First-principles data

We ran transition-state theory on r2SCAN+rVV10 on the reaction TiI4 → TiI3* + I* (opening one of the surface's Si-Si bonds) on H-capped silicon (100)-(2×1) surface, one H on each atom of the dimers (1.18 nm² cell, gas at 10 Pa) (remark: this method missed its lab check on sticking probabilities; with estimated vibrations) and found that its base-10 logarithm of the Arrhenius A factor for reaction from the adsorbed precursor state in s⁻¹ at 250 °C is 12.2 and its lg(k/s⁻¹) for the reaction starting from the adsorbed state, 250 °C is -1.8. We ran transition-state theory on r2SCAN+rVV10 on the reaction O-[C4H12NSi]* + HfCp(OMe)3 → O-Hf(C5H5)(OMe)2* + [C4H12NSi]OMe (HfCp(OMe)3 = (cyclopentadienyl)trimethoxohafnium) at a full inhibitor layer of bis(dimethylamino)dimethylsilane (bound by SiMe2(NMe2)2 + H* → SiC4H12N* + C2H7N; 2.1 per nm²), less one molecule per cell, on amorphous SiO2 with 4.1 OH per nm² (1.45 nm² cell, gas at 10 Pa) (remark: not checked against measurements; from a constrained structure, not a true saddle; one patch of a glass that a learned potential made; the reference layer relaxed to a lower form; the slab has a lower form; with estimated vibrations) and found that its base-10 logarithm of the Arrhenius A factor for reaction from the adsorbed precursor state in s⁻¹ at 250 °C is 9.1 and its lg(k/s⁻¹) for the reaction starting from the adsorbed state, 250 °C is -5.0. We ran transition-state theory on r2SCAN+rVV10 on the reaction O-H* + WF6 → O-WF5* + HF at a full inhibitor layer of aniline (bound by aniline + OH* → C6H6N* + H2O; 4.5 per nm²) on amorphous Al2O3 surface bearing 7.2 OH groups per nm² (1.11 nm² cell, gas at 10 Pa) (remark: not checked against measurements; a higher saddle may lie on the way; an unconfirmed saddle; one patch of a glass that a learned potential made; the slab has a lower form; with estimated vibrations) and found that its base-10 logarithm of the Arrhenius A factor for reaction from the adsorbed precursor state in s⁻¹ at 400 °C is 11.0 and its lg(k/s⁻¹) for the reaction starting from the adsorbed state, 400 °C is -6.1. When the reaction Si(nPr)Cl3 → SiC3H7* + Cl* + Cl* + Cl* (Si(nPr)Cl3 = trichloro(propyl)silane) on clean Ru(0001) surface (1.01 nm² cell, gas at 10 Pa) is calculated with transition-state theory on r2SCAN+rVV10 (remark: this method missed its lab check on sticking probabilities; with estimated vibrations), the base-10 logarithm of the Arrhenius A factor for reaction from the adsorbed precursor state in s⁻¹ at 250 °C is 12.8 and the lg(k/s⁻¹) for the reaction starting from the adsorbed state, 250 °C is 6.5. We ran transition-state theory on r2SCAN+rVV10 on the reaction HfCl4 → HfCl4* (between the inhibitors) at a full inhibitor layer of (dimethylamino)trimethylsilane (bound by SiMe3(NMe2) → SiC5H14N* + ½ H2; 2.0 per nm²) on bare Mo(110) (1.54 nm² cell, gas at 10 Pa) (remark: not checked against measurements; from a constrained structure, not a true saddle; the inhibitors move aside, over an unknown barrier; the top may be a constrained point on the way into the layer; with estimated vibrations) and found that its base-10 logarithm of the Arrhenius A factor for reaction from the adsorbed precursor state in s⁻¹ at 250 °C is 12.1 and its lg(k/s⁻¹) for the reaction starting from the adsorbed state, 250 °C is 9.6. We ran transition-state theory on r2SCAN+rVV10 on the reaction O-H* + HfCp2Cl2 → O-Hf(C5H5)Cl2* + CpH (HfCp2Cl2 = dichlorobis(cyclopentadienyl)hafnium) at a full inhibitor layer of bis(dimethylamino)dimethylsilane (bound by SiMe2(NMe2)2 + H* → SiC4H12N* + C2H7N; 1.7 per nm²), less one molecule per cell, on amorphous HfO2 with 6.7 OH per nm² (1.19 nm² cell, gas at 10 Pa) (remark: not checked against measurements; from a constrained structure, not a true saddle; one patch of a glass that a learned potential made; with estimated vibrations) and found that its base-10 logarithm of the Arrhenius A factor for reaction from the adsorbed precursor state in s⁻¹ at 250 °C is 11.6 and its lg(k/s⁻¹) for the reaction starting from the adsorbed state, 250 °C is -9.8. We ran transition-state theory on r2SCAN+rVV10 on the reaction pyridine → C5H4N* + H* (by C-H scission, with the H going to the surface's N) on clean TiN(100) (1.16 nm² cell, gas at 10 Pa) (remark: this method missed its lab check on sticking probabilities; its electronic state is in doubt; with estimated vibrations) and found that its base-10 logarithm of the Arrhenius A factor for reaction from the adsorbed precursor state in s⁻¹ at 250 °C is 14.2 and its lg(k/s⁻¹) for the reaction starting from the adsorbed state, 250 °C is 1.6. We ran transition-state theory on r2SCAN+rVV10 on the reaction BuNH2 → C4H10N* + H* (by N-H scission, opening one of the surface's Si-N bonds; BuNH2 = butylamine) on a-Si3N4 with an areal density of 4.3 per nm² for NH2 and 4.3 per nm² for NH (1.16 nm² cell, gas at 10 Pa) (remark: this method missed its lab check on sticking probabilities; its edge-sharing tetrahedra may be unusually reactive; one patch of a glass that a learned potential made; the slab has a lower form; with estimated vibrations) and found that its base-10 logarithm of the Arrhenius A factor for reaction from the adsorbed precursor state in s⁻¹ at 250 °C is 13.2 and its lg(k/s⁻¹) for the reaction starting from the adsorbed state, 250 °C is -2.1. When the reaction Ru(EtCp)2 → Ru(EtCp)* + EtCp* (Ru(EtCp)2 = bis(ethylcyclopentadienyl)ruthenium) at a full inhibitor layer of iodoethane (bound by EtI → C2H5* + I*; 2.7 per nm²) on bare Cu(111) (1.48 nm² cell, gas at 10 Pa) is calculated with transition-state theory on r2SCAN+rVV10 (remark: not checked against measurements; a surface atom is drawn up, over an unknown barrier; from a constrained structure, not a true saddle; with estimated vibrations), the base-10 logarithm of the Arrhenius A factor for reaction from the adsorbed precursor state in s⁻¹ at 250 °C is 13.9 and the lg(k/s⁻¹) for the reaction starting from the adsorbed state, 250 °C is -18.0. We ran transition-state theory on r2SCAN+rVV10 on the reaction HfCp(NMe2)3 → Hf(C5H5)(NMe2)2* + NMe2* (HfCp(NMe2)3 = (cyclopentadienyl)tris(dimethylamido)hafnium) at a full inhibitor layer of HCOOH (bound by HCOOH → CHO2* + ½ H2; 7.4 per nm²) on bare W(110) (1.48 nm² cell, gas at 10 Pa) (remark: not checked against measurements; from a constrained structure, not a true saddle; the inhibitors move aside, over an unknown barrier; with estimated vibrations) and found that its base-10 logarithm of the Arrhenius A factor for reaction from the adsorbed precursor state in s⁻¹ at 250 °C is 13.1 and its lg(k/s⁻¹) for the reaction starting from the adsorbed state, 250 °C is -33.3.